First-principles data

r2SCAN predicts that KTlLa2Th2Ti2O12 in Pmma, #51 has an average surface energy of the equilibrium crystal shape of 0.28 J m⁻², a relative area of the most exposed facet family in the Wulff construction of 74 %, a flatness of the equilibrium crystal habit of 6.57, an elongation ratio of the Wulff shape of 1, a Wulff crystal sphericity of 0.55 and an E_form (5 nm NP) of -3.345 eV atom⁻¹.
r2SCAN gives La5Sn3 in P63/mcm a B0 of 48 GPa.
r2SCANh gives ZnGa14GeN16 in P-42m a calculated energy gap including spin-orbit interaction of 2.87 eV, a crystal density of 6.16 g/cm3 and an energy relative to the most stable decomposition products of 11 meV atom⁻¹.
r2SCAN gives gamma-MoC a phonon-limited resistivity at 300 K along the most conductive direction (r2SCAN) of 7.80 μΩ·cm, a resistivity anisotropy ρ_max/ρ_min (r2SCAN) of 1.30, a Ziman resistivity ρe-ph at T = 77 K (r²SCAN) of 0.33 μΩ·cm, a r2SCAN relative temperature coefficient of the electron-phonon resistivity, d(ln ρ)/dT, at 300 K of 0.542 % per K, a Drude relaxation time at 300 K (r2SCAN) of 33.3 fs and a ħω_p (r²SCAN) of 4.17 eV.
r2SCAN gives MgF2 in P-31m, #162 a B0 of 101 GPa. In experiments on MgF2 (rutile, P42/mnm), the bulk modulus is 99.6 GPa (isothermal, converted from adiabatic, ultrasonic).
r2SCAN+rVV10 gives CsKPbSnBr2Cl4 in P-1, #2 an atomic volume of 33.8 Å^3/atom.
r2SCAN predicts that NdGaO3 in R-3c (remark: 4f levels left out) has a calculated bandgap energy of 4.68 eV. Experimentally, NdGaO3 (Pnma) has a band gap of 3.8 eV (single crystal).
r2SCAN gives Mn4Fe3CuAs4 in Pm a maximum local magnetic moment of 3.93 μB, a saturation magnetisation μ_0M_s of 0.20 T and an absolute value of the spin polarization at EF of 5 %.
r2SCAN+rVV10 gives the (213) surface of K3In2AlTe6 in I4/mcm a γ_surf of 0.37 J m⁻².
r2SCAN predicts that a (0001) slab of ScAlO3 in R-3, #148 has a r2SCAN energy change on adsorption of CH4 without dissociation of -0.34 eV.
r2SCAN+U gives LiMg7GeV15O32 in P1, #1 an atomic volume of 10.6 Å^3/atom.
HSE06 predicts that Ba7Sr16MgFe16N32 in Pm, #6 has a calculated bandgap energy of 1.63 eV.
HSE06 predicts that K3ZnH5 in I4/mcm has a calculated bandgap energy of 4.81 eV.
PBEsol gives Sr3InGa3O6(AsO4)2 in P321, #150 an enthalpy of formation of -2.08 eV atom⁻¹.
r2SCAN+U gives MgTiVO4 in P4_122, #91 a net magnetization of 0.00 Bohr magnetons per atom.
r2SCAN predicts that Co2NiSi6 in Immm, #71 has a crystal density of 5.06 g/cm3, an energy relative to the most stable decomposition products of -5 meV atom⁻¹, a cohesive energy (E_coh) of 5.11 eV atom⁻¹ and a DOS at the Fermi level of 0.21 per eV per atom.